We ran PBE on HfCuSi (space group Pnma) and found that its magnetization M is 0.00 μB per atom.